{"formula": "MgGeN2 (magnesium germanium nitride)", "sg": "No. 156", "case": "-2.25% (0001) biaxial strain, out-of-plane dimension fixed", "xc": "LDA", "energy relative to the unstrained cell [meV/atom]": 14.07, "mean in-plane stress, positive in tension [GPa]": -9.148}
{"formula": "SiGeO4", "sg": "Cmmm", "case": "-1.5% biaxial strain in the (001) plane", "xc": "rigid-ion Morse (force field)", "energy relative to the unstrained cell [meV/atom]": 6.287, "mean in-plane stress, positive in tension [GPa]": -7.818}